crystal & system & method & remark & result \\
\hline
amorphous HfO$_{2}$ with 6.7×10¹⁴ OH/cm² & H2O adsorbed on a full inhibitor layer of pyrrole (bound by pyrrole + OH* → C4H4N* + H2O; 3.3 per nm²), supercell area of 1.19 nm² & optB88-vdW//r²SCAN+rVV10 & r2SCAN+rVV10 missed its lab check on layers' densities and losses; one patch of a glass that a learned potential made & molecular ΔE$_{ads}$ (negative for binding) -1.01 eV \\
substitutional defect W_Mo in an unsupported 2H-MoS$_{2}$ sheet one monolayer thick & - & HSE06 & not checked against measurements & E$_{form}$ (neutral) relative to body-centered cubic W and Mo 0.16 eV \\
an O vacancy near the interface of amorphous Al2O3 on amorphous InGaZnO4 & 1.6 Å into the amorphous InGaZnO4 from interface 2, at a site bonded to 2 In + 2 Zn, Fermi level at the VBM of amorphous InGaZnO4, against O2 molecules & HSE06 & one site in one model; includes a wider rearrangement of the stack; not checked against measurements & defect formation energy in charge state +1 1.35 eV \\
oxygen vacancy near the a-Al$_{2}$O$_{3}$/a-In$_{3}$GaZn$_{2}$O$_{8}$ interface & 2.1 Å into the amorphous Al2O3 from interface 2, total charge 0, reaction: the O vacancy + H2 → 2 H on its cations & HISS & one path at one site in one model; may include a change elsewhere in the stack; not checked against measurements & formation energy of the final state from the neutral site and gas-phase H$_{2}$ -0.54 eV \\